DFT results

crystal & case & method & remark & reaction enthalpy at 298 K [eV] \\
\hline
reaction Rh(hfac)(CO)2(g) + 9/4 N2H4(g) → Rh(s) + CO2(g) + 4 HCN(g) + 2 CO(g) + 1/4 N2(g) + 6 HF(g) & hfac: hexafluoroacetylacetonate & ωB97M-V with measured sublimation enthalpies & this method missed its lab check & -0.13 \\